r2SCAN+rVV10 predicts that monoclinic Sn<sub>3</sub>Cu<sub>2</sub>SiN<sub>4</sub> in P2<sub>1</sub>, monoclinic has an atomic volume of 18.3 Å³/atom.
r2SCAN meta-GGA gives cubic SnNbNi<sub>2</sub>(1 1 1) surface in Fm-3m, cubic (spin-paired calculation) a vacuum work function of 4.82 eV.
r2SCAN meta-GGA predicts that monoclinic ZnBeIr<sub>2</sub>MgY in Cm, monoclinic has a modulus of elasticity in shear of 59 GPa and a modulus of elasticity of 156 GPa.
r2SCAN meta-GGA predicts that triclinic Al<sub>3</sub>ScO<sub>6</sub> in P-1, triclinic has a theoretical density of 3.90 g/cm^3, an energy above the lowest-energy combination of other phases of 24 meV per atom and an E<sub>coh</sub> of 6.61 eV atom⁻¹.